According to LDA, A15 Nb3Sn (space group Pm-3n) has a density of states within about 0.2 eV of the Fermi level of 1.510 states/eV per atom. At the GFN1-xTB (tight binding) level, Ga2AlPAs2 (space group P3m1) (+0.75% biaxial strain in the (0001) plane) shows an energy relative to the unstrained cell of 1.021 meV/atom and a mean in-plane stress, positive in tension of 0.962 GPa. According to PBEsol, ScGe2SbSeS4 (space group Cm) has a volume of 22.1 Å³/atom. At the MGGAC level, tetragonal AuH5K2 (space group I4mm, No. 107) (remark: doubtful) shows a hole mass (harmonic mean over directions) of 1.981 m_e.